DFT results

formula, system, functional, remark, ¹⁷O quadrupolar coupling constant C_Q [MHz]
amorphous InGaZnO4 of low density (5.53 g/cm³), "O atom (bonded to 1 In and 2 Ga; 3.05 Å from the defect) at an O vacancy holding two H (charge 0; as two H on metals; the missing O was bonded to 1 In and 2 Ga; nearest metals Ga at 1.6 Å, In at 2.2 Å, Ga at 2.5 Å, Zn at 2.9 Å and Ga at 3.6 Å)", HSE06 on r²SCAN geometries, such values missed their lab check; a learned potential made the glass, 3.54